compound & space group & theory & FePd$_{2}$Cu–FePd$_{2}$Pt mixing energy (I4/mmm endmembers as reference) [meV/atom] & isotropic Poisson ratio (VRH) & longitudinal sound velocity v$_{l}$ (polycrystalline) [km s⁻¹] & shear sound speed (polycrystalline) [km s⁻¹] & Debye temperature derived from elastic moduli [K] \\
\hline
Fe2Pd4CuPt & Cmmm & GGA-PBEsol & 4.306 & 0.333 & 5.032 & 2.515 & 351.4 \\